According to transition-state theory on HSE06-D3(BJ)//r²SCAN+rVV10, the reaction O-H* + AlH3(NMe3) → O-AlH2(NMe3)* + H2 (AlH3(NMe3) = trihydrido(trimethylamine)aluminium) on amorphous SiO2 with a methylated surface, used as a model of SiOCH, having 2.8 Si-CH3 and 1.4 OH per square nanometer (lateral cell area 1.45 nm², under 10 Pa of gas) (remark: r2SCAN+rVV10 missed its lab check on sticking probabilities; one patch of a glass that a learned potential made; the slab may have a lower form) has an Arrhenius activation energy of the surface reaction starting from the adsorbed state at 250 °C of 0.46 eV, a log10 k_fwd (k_fwd in s⁻¹, adsorbed reactant) at 250 °C of 7.3, a decadic logarithm of the reverse reaction rate constant, k in s⁻¹, at 250 °C of -5.8 and a log10 of the reaction probability at 250 °C of -2.0.
At the rev-vdW-DF2 level, Si2Cl6* dissociation to 2 SiCl3* on the Si termination of NbSi2(10-12) (remark: not checked against measurements) shows a reaction energy relative to isolated adsorbed species, without coadsorbate interactions of -1.34 eV.
At the LDA level, tetragonal (P42/nmc) ZrO2 with Al on 6.25% of the cation sites and compensating vacancies on 1.56% of the O sites, with the dopants filling adjacent cation planes in turn, normal to the polar phase's b axis (stress-free, Zr30Al2O63 cell) (remark: not checked against measurements) shows an average high-frequency dielectric constant ε_∞ of 5.47.
At the r²SCAN ΔSCF on r²SCAN+rVV10 geometries level, a surface Hf atom (bonded to 6 O, and to F of the adsorbate; 3.1 Å below the adsorbate-free surface's top heavy atom) beside reacted XeF2 (split into Xe (with no bond to the surface) and 2 × F (on Hf)) on amorphous HfO2 with 6.7 OH per nm² (coverage 0.84 per nm²) (remark: its lab check passed, but had no case like this; one small patch, and a learned potential made the glass; its calibration, in a metal, may not carry over; other products may be lower; less sure for a transition metal in a compound) shows a Hf 4f7/2 binding energy (referenced to the vacuum level of the adsorbate-free surface, calibrated to one measured line) of 20.71 eV.
According to harmonic transition-state theory on r²SCAN+rVV10//rev-vdW-DF2, *SiCl2CH3 → *SiClCH3 + *Cl on Mo3Si(110) (Si-terminated) (remark: the same calculation in rev-vdW-DF2 missed its lab check on barriers) has a log10 of the forward rate constant in s⁻¹ at 200 °C of 9.5, a log10 of the forward rate constant in s⁻¹ at 300 °C of 10.1, a log10 of the forward rate constant in s⁻¹ at 400 °C of 10.5 and a log10 k_b (s⁻¹ per site, unit coverages) at 300 °C of 10.0.
According to harmonic transition-state theory on r²SCAN+rVV10//rev-vdW-DF2, NH3* + F* → NH2* + HF* on IrAl(110) (Al/Ir termination) (remark: the same calculation in rev-vdW-DF2 missed its lab check on barriers; a lower minimum lies just before the saddle) has a log10 of the forward rate constant in s⁻¹ at 200 °C, per site at unit coverages of 1.0, a log10 of the forward rate constant in s⁻¹ at 300 °C, per site at unit coverages of 2.8 and a log10 of the forward rate constant in s⁻¹ at 400 °C, per site at unit coverages of 4.1.
According to r²SCAN-D4/SMD//B3LYP-D4 with no outer waters, the aqueous conversion of [SiO(OH)3]⁻ (tetrahedral, singlet) to [Si(OH)5]⁻ (trigonal bipyramidal, singlet) (balanced by liquid water) (remark: not checked against measurements) has a standard Gibbs energy difference (products − reactants) at 25 °C of 14.7 kJ/mol.
According to r²SCAN+rVV10, Te(SiMe3)2 adsorbed on bare Cu(111) (molecular adsorption, coverage 0.67 nm⁻²) has a shortest adsorbate–surface Te–Cu distance of 2.67 Å, a largest change in Si-Te bond length on adsorption of 0.081 Å and a largest change in Si-C bond length on adsorption of -0.013 Å.
At the DD-r²SCAN level, the (F_O + H_i) complex in theta-alumina (energetically preferred configuration in each charge state) (remark: the pair may not be bound; not checked against measurements) shows a (2+/0) charge transition level above the VBM of 4.81 eV, a shift per unit pressure of the (+2/0) defect level measured from the valence band edge, E_T − E_V of 4 meV/GPa and a d[E_C − ε(+2/0)]/dP of 41 meV/GPa.
According to LDA, wurtzite GaN with Mg on 8.33% of the cation sites and O on 8.33% of the anion sites (stress-free, one quasi-random Ga44Mg4N44O4 cell, uniform polarization reversal through the layered hexagonal structure) (remark: not checked against measurements) has a polarization switching barrier of 408.4 meV per formula unit and an energy of the switched state referenced to the as-built state, dopants staying on the same sites of 0.2 meV per formula unit.
At the r²SCAN+rVV10 level, a C DB (C3≡C•, central C on a top-layer Si site) near the SiO2/4H-SiC interface (polar faces, model 4) (0.9 Å into the 4H-SiC from interface 1, the Si face, (0001), of 4H-SiC against SiO2, total charge 0, reaction: C-H + H2O → C-OH + H2) (remark: one path at one site in one model; not checked against measurements) shows an E_TS − E_IS of 4.64 eV.
At the PBEsol + Boltzmann transport with a constant relaxation time level, Nb2PdS6 (C2/m) (r2SCAN structure, axes b < c < a) (remark: the same calculation in r2SCAN missed its lab check on Hall coefficients for a constant mean free path; without dispersion, so weakly bound layers or chains may lie too far apart; it has a gap, or nearly one, in some functional, so may be no metal; the mean Hall coefficient's sign depends on the scattering that is assumed; so anisotropic that a polycrystal's value can lie far from the mean; numerically unsure, as it hardly conducts in one direction) shows an orientationally averaged weak-field ordinary Hall coefficient at 295 K of 12.7 ×10⁻¹⁰ m³/C.